Computed values

1. a-InGaO (In:Ga = 2:1), In atom (with a share of the trapped electrons; neighbours O at 2.05, 2.09, 2.15 and 2.23 Å; nearest metal In at 2.91 Å; 2.16 Å from the defect) at an O vacancy with one H 2.6 Å away (charge -1; as H on metal; the missing O was bonded to 3 In and 1 Ga; the metals nearest to the vacant site are In at 1.7 Å, Ga at 2.2 Å, In at 2.2 Å, Ga at 2.5 Å and Ga at 3.5 Å): LAK on r2SCAN geometries (remark: such values missed their lab check, which had only other elements; a learned potential made the glass; metals trap two of the electrons, and in HSE06 such forms are almost never as stable as charge +1; the sign means little, as η is near 1) ¹¹⁵In quadrupolar coupling constant C_Q 137 MHz, EFG asymmetry parameter η 0.90
2. a-InZnO (In:Zn = 5:1), In atom (neighbours O at 2.02, 2.14, 2.23 and 2.36 Å; H at 1.75 Å; nearest metal In at 3.16 Å; 1.75 Å from the defect) at an O vacancy with one H 2.1 Å away (charge -1; as H on metal; the missing O was bonded to 3 In; the metals nearest to the vacant site are In at 1.7 Å, In at 1.8 Å, In at 2.2 Å, In at 3.6 Å and In at 3.9 Å): LAK on r2SCAN geometries (remark: such values missed their lab check, which had only other elements; a learned potential made the glass; the structure isn't a minimum in HSE06; metals trap two of the electrons, and in HSE06 such forms are almost never as stable as charge +1) ¹¹⁵In quadrupolar coupling constant C_Q -414 MHz, EFG asymmetry parameter η 0.67